Simulation summary

tetragonal Sc5Co4Pt (P4/mmm) / DFT (LDA) / magnetic moment 0.10 μB/atom
tetragonal ZrVRu2 (P4/mmm), cell parameters taken from ZrTaRu2 / DFT (LDA) (remark: doubtful) / magnetic moment 0.00 μB/atom
tetragonal MnSnAl (P4_2/mmc), cell parameters taken from MnGaAl / DFT-r2SCAN / magnetic moment 0.66 μB/atom
orthorhombic Nb2VAu (Ama2) / DFT-r2SCAN / magnetic moment 0.34 μB/atom
L12 Ni3In, uniaxial strain ∥ [110]: +2% / DFT (LDA) / magnetic moment 0.12 μB/atom
tetragonal TbRu2B2 (I4/mmm), -1.5% strain along [110], no Poisson relaxation / HSEsol / magnetic moment 1.23 μB/atom
tetragonal Pb2FeNbO6 (P4/mmm) / DFT-PBEsol / magnetic moment 0.34 μB/atom
hexagonal HfVSe2Te2 (P-6m2) / r2SCAN+rVV10 / magnetic moment 0.19 μB/atom